polar orthorhombic (Pca21) Hf0.5Zr0.5O2 with Gd on 6.25% of the cation sites and compensating vacancies on 1.56% of the O sites, (111) film at -3% biaxial strain, one quasi-random Hf15Zr15Gd2O63 cell, uniform polarization reversal through the tetragonal structure by r2SCAN+rVV10 => mean anion–cation relative displacement 0.554 Å, mean effective charge of an anion over its switching displacement -1.97 e
polar orthorhombic (Pca21) HfO2 with Al on 6.25% of the cation sites and compensating vacancies on 1.56% of the O sites, (111) film at 0% biaxial strain, one quasi-random Hf30Al2O63 cell, uniform polarization reversal with the polar and spacer layers swapping roles by r2SCAN+rVV10 => mean anion–cation relative displacement 0.461 Å, mean effective charge of an anion over its switching displacement -1.94 e
Hf0.5Zr0.5O2:Ge (Pca2₁, Ge on 6.25% of cation sites), ε = 0% (biaxial), (001) film, Hf15Zr15Ge2O64 SQS supercell, uniform P reversal, spacer and polar layers trading places by r2SCAN+rVV10 => mean anion–cation relative displacement 0.478 Å, mean effective charge of an anion over its switching displacement -1.93 e
HfO2:Ce (Pca2₁, Ce on 6.25% of cation sites), film orientation (111), biaxial strain 0%, one Hf30Ce2O64 SQS, switching path: uniform, via Pbcm, oxygen through the cation planes by r2SCAN+rVV10 => mean anion–cation relative displacement 0.710 Å, mean effective charge of an anion over its switching displacement -2.05 e